TiNb4Mo3 (space group P4/mmm) by r2SCAN meta-GGA -> bulk modulus 194 GPa
Sm2Rh3Ge (space group R-3m) by r2SCAN meta-GGA -> bulk modulus 143 GPa